First-principles data

r²SCAN run on Al₃PtSc₄ (P4/mmm, No. 123) finished: interband ε2 at 0.5 eV = 24, interband ε2 at 0.75 eV = 31, interband ε2 at 1 eV = 24, interband ε2 at 1.25 eV = 27, interband ε2 at 1.5 eV = 33, interband ε2 at 2 eV = 25
HSE06 run on SnN₂S₂ (C2/m, No. 12) finished: calculated smallest direct band-gap energy Eg,dir = 2.77 eV, calculated band gap including spin-orbit coupling = 2.48 eV, calculated lowest direct energy gap with spin–orbit effects = 2.77 eV
r2SCAN+rVV10 shifted to the HSE06 gap run on CdCs₆S₄ (P6₃mc, No. 186) finished: direct absorption edge (α = 1 μm⁻¹) = 2.98 eV, calculated excess of the optical onset over the energy gap = 0.18 eV, direct absorption edge (α = 10 μm⁻¹) = 3.85 eV, α_dir(589 nm) = 0.00 per μm, theoretical maximum power conversion efficiency of a 0.5 μm thick solar cell from direct absorption = 4.5 %
r²SCAN run on CsK3Cd2Pb2 (Pm) finished: mh* at 15° from [101̄] = 0.62 m0, b-axis hole effective mass = 1.9 m0, mh* at 18° from [101] = 4.8 m0
r2SCAN+rVV10 run on SnNa₂Br₅ (Cmcm, No. 63) finished: mean atomic volume = 33.1 Å³ per atom
r²SCAN run on IrMn₃Zr₄ (P2/m, No. 10) finished: number of electrons in occupied 4d states per Zr atom = 3.2, centroid of the occupied Zr 4d PDOS (EF = 0) = -2.08 eV, number of electrons in occupied 3d states per Mn atom = 5.6, centroid of the occupied Mn 3d PDOS (EF = 0) = -2.56 eV, number of electrons in occupied 5d states per Ir atom = 8.0, centroid of the occupied Ir 5d PDOS (EF = 0) = -3.51 eV
r2SCAN+U shifted to the HSE06 gap run on Y₂CoS₂O₁₄Te₂ (P1̄, No. 2) finished: refractive index at 589 nm in a direction 28° from the b axis = 1.75, 589 nm refractive index along an indicatrix axis inclined at 41° to a = 1.83, 589 nm refractive index along an indicatrix axis inclined at 49° to a = 1.85
r²SCAN run on skutterudite Pt₄UGe₁₂ finished: plasma energy ħω_p = 3.30 eV, root-mean-square Fermi velocity = 3.82 ×10⁵ m/s, ρ0 × λ = 20.1 ×10⁻¹⁶ Ω m², transport spin polarization = -1 %
r2SCAN+rVV10 run on C₁₆H₁₃Cl₅CoN₄ (P1̄, No. 2) finished: net magnetization = 0.08 Bohr magnetons per atom
r2SCAN+rVV10 run on BaS (P6₃/mmc, No. 194) finished: shortest Ba–S bond length = 3.18 Å
r²SCAN run on HoFe6Ge6 (Cmcm) finished: heat of formation = -0.22 eV/atom
r2SCAN + SOC run on C₁₁H₁₂N₄O₃S (P1̄, No. 2) finished: magnitude of the valence-band spin splitting = 0.00 meV, k-linear spin-splitting coefficient of the valence band = 0.00 eV Å, conduction-band spin splitting = 0.00 meV, conduction-band spin-splitting coefficient α = 0.00 eV Å